Crystal, Space group, Case, Method, Remark, Result
3R-MoSe2, R3m, +1.5% uniaxial strain along [1-100], rVV10, -, strain-induced change in total energy 2.110 meV atom⁻¹; stress along the uniaxial loading direction (positive for tension) 2.103 GPa
CuCd₂InSe₄, Cm, "+2% biaxial strain parallel to (010), zero out-of-plane strain", r2SCAN+rVV10, -, strain-induced change in total energy 8.028 meV atom⁻¹; average in-plane stress (σ_xx + σ_yy)/2 (tensile > 0) 2.348 GPa
Zr₂CS MAX phase, -, (101̄0) plane strained biaxially by -3%, PET-OMat-S (machine-learned potential), -, strain-induced change in total energy 31.34 meV atom⁻¹; average in-plane stress (σ_xx + σ_yy)/2 (tensile > 0) -10.92 GPa
Ba₃Sc₄O₉, R3̄, (112̄0) plane strained biaxially by +1.5%, PBEsol, -, strain-induced change in total energy 5.289 meV atom⁻¹; average in-plane stress (σ_xx + σ_yy)/2 (tensile > 0) 3.904 GPa
Ca₃AlO, Pm3̄m, uniaxially strained by -1% along [110], SOGGA, "doubtful: the k-mesh, or the interpolation on it, may be too coarse", strain-induced change in total energy 0.754 meV atom⁻¹; stress along the uniaxial loading direction (positive for tension) -0.976 GPa
InAl₅N₄As₂, R3, (0001) plane strained biaxially by +1.6%, vdW-DF3-opt2, -, strain-induced change in total energy 6.056 meV atom⁻¹; average in-plane stress (σ_xx + σ_yy)/2 (tensile > 0) 3.748 GPa
ordered Mg₀.₅Zn₀.₅O, Pmn2₁, (001) plane strained biaxially by +0.8%, r2SCAN, -, strain-induced change in total energy 0.635 meV atom⁻¹; average in-plane stress (σ_xx + σ_yy)/2 (tensile > 0) 1.058 GPa
Al₂Se₅, I4/m, (001) plane strained biaxially by +1%, PBEsol+D3(BJ)-ATM, -, strain-induced change in total energy 1.033 meV atom⁻¹; average in-plane stress (σ_xx + σ_yy)/2 (tensile > 0) 0.716 GPa
ordered Ge₀.₃₇₅Si₀.₆₂₅, R3m, uniaxially strained by +0.8% along [0001], r2SCAN, -, strain-induced change in total energy 0.750 meV atom⁻¹; stress along the uniaxial loading direction (positive for tension) 1.423 GPa
KCuCl₂, R3̄m, (0001) plane strained biaxially by +2%, SevenNet-l3i5 (machine-learned potential), -, strain-induced change in total energy 0.645 meV atom⁻¹; average in-plane stress (σ_xx + σ_yy)/2 (tensile > 0) 0.135 GPa
Sr₂H₄SeS₃, Cm, uniaxially strained by -1% along [001], rVV10, -, strain-induced change in total energy 0.133 meV atom⁻¹; stress along the uniaxial loading direction (positive for tension) -0.185 GPa
rhombohedral ZnIn₂S₄, R3m, (0001) plane strained biaxially by +1%, r2SCAN+D3(BJ), -, strain-induced change in total energy 1.841 meV atom⁻¹; average in-plane stress (σ_xx + σ_yy)/2 (tensile > 0) 1.282 GPa
K₂Na₂OSe, P4mm, (100) plane strained biaxially by +0.8%, LDA, -, strain-induced change in total energy 0.454 meV atom⁻¹; average in-plane stress (σ_xx + σ_yy)/2 (tensile > 0) 0.589 GPa
ordered In₀.₅Al₀.₅P, R3m, (112̄0) plane strained biaxially by +1%, r2SCAN, -, strain-induced change in total energy 2.281 meV atom⁻¹; average in-plane stress (σ_xx + σ_yy)/2 (tensile > 0) 1.571 GPa
Ta2O5, Cmmm, +2.4% biaxial strain in the (010) plane, r2SCAN+D3(BJ)-ATM, -, strain-induced change in total energy 25.47 meV atom⁻¹; average in-plane stress (σ_xx + σ_yy)/2 (tensile > 0) 11.89 GPa
SnGe₅S₂Te₄, Cm, "+2% [100] uniaxial strain, lateral dimensions fixed", PBEsol, -, strain-induced change in total energy 2.690 meV atom⁻¹; stress along the uniaxial loading direction (positive for tension) 1.621 GPa
Tl₂PdCl₃Br, Amm2, uniaxially strained by -1.6% along [001], PBEsol, -, strain-induced change in total energy 0.426 meV atom⁻¹; stress along the uniaxial loading direction (positive for tension) -0.280 GPa
ordered PtSe₀.₅S₀.₅, Fmmm, uniaxially strained by -0.75% along [100], LDA, -, strain-induced change in total energy 0.524 meV atom⁻¹; stress along the uniaxial loading direction (positive for tension) -0.995 GPa
cubic CaSiO3 perovskite, Pm-3m, +1.5% biaxial strain in the (110) plane, CHGNet 0.3.0+D3(BJ) (machine-learned potential), -, strain-induced change in total energy 6.066 meV atom⁻¹; average in-plane stress (σ_xx + σ_yy)/2 (tensile > 0) 6.416 GPa
BeMgCd₂Te₄, P4̄2m, (001) plane strained biaxially by +0.8%, r2SCAN, -, strain-induced change in total energy 0.638 meV atom⁻¹; average in-plane stress (σ_xx + σ_yy)/2 (tensile > 0) 0.403 GPa
MoB₃, R3̄m, "+2.4% biaxial strain parallel to (0001), zero out-of-plane strain", CHGNet 0.3.0 (machine-learned potential), -, strain-induced change in total energy 16.12 meV atom⁻¹; average in-plane stress (σ_xx + σ_yy)/2 (tensile > 0) 11.18 GPa
GaAlB2N4, Amm2, +1.6% biaxial strain in the (001) plane, PET-OMAD-S (machine-learned potential), -, strain-induced change in total energy 5.865 meV atom⁻¹; average in-plane stress (σ_xx + σ_yy)/2 (tensile > 0) 6.981 GPa
MgTl₂SiSe₄, I4̄2m, (001) plane strained biaxially by -1%, SCAN, -, strain-induced change in total energy 1.131 meV atom⁻¹; average in-plane stress (σ_xx + σ_yy)/2 (tensile > 0) -0.628 GPa
pseudobrookite-type Al₂TiO₅, -, uniaxially strained by -1.2% along [010], r2SCAN, -, strain-induced change in total energy 1.353 meV atom⁻¹; stress along the uniaxial loading direction (positive for tension) -3.558 GPa
Rb2SeBr4, I4/mmm, +1% biaxial strain in the (110) plane, r2SCAN, -, strain-induced change in total energy 0.442 meV atom⁻¹; average in-plane stress (σ_xx + σ_yy)/2 (tensile > 0) 0.180 GPa
InBPSb, R3m, uniaxially strained by -1% along [0001], MACE-MPA-0+D3(BJ) (machine-learned potential), -, strain-induced change in total energy 0.849 meV atom⁻¹; stress along the uniaxial loading direction (positive for tension) -1.237 GPa
Sr₃Ga₃Ge₂SbO₁₄, P321, (0001) plane strained biaxially by +1.5%, SevenNet-l3i5 (machine-learned potential), -, strain-induced change in total energy 2.843 meV atom⁻¹; average in-plane stress (σ_xx + σ_yy)/2 (tensile > 0) 2.117 GPa
GaAl₃P₂Bi₂, R3m, "+1.5% biaxial strain parallel to (0001), zero out-of-plane strain", r2SCAN, -, strain-induced change in total energy 5.022 meV atom⁻¹; average in-plane stress (σ_xx + σ_yy)/2 (tensile > 0) 2.002 GPa
ScAl₅N₆, P3m1, (0001) plane strained biaxially by +3%, PBEsol, -, strain-induced change in total energy 21.14 meV atom⁻¹; average in-plane stress (σ_xx + σ_yy)/2 (tensile > 0) 9.735 GPa
Al4S4TeSe, Cm, -4.5% biaxial strain in the (100) plane, r2SCAN+D3(BJ), -, strain-induced change in total energy 47.99 meV atom⁻¹; average in-plane stress (σ_xx + σ_yy)/2 (tensile > 0) -7.791 GPa
ordered Cd₀.₂Zn₀.₈Te, P3m1, (0001) plane strained biaxially by +1%, PBEsol, -, strain-induced change in total energy 1.698 meV atom⁻¹; average in-plane stress (σ_xx + σ_yy)/2 (tensile > 0) 0.921 GPa
K2NiF4-type Ca₂SiO₄, -, uniaxially strained by +0.8% along [110], r2SCAN, -, strain-induced change in total energy 0.641 meV atom⁻¹; stress along the uniaxial loading direction (positive for tension) 2.397 GPa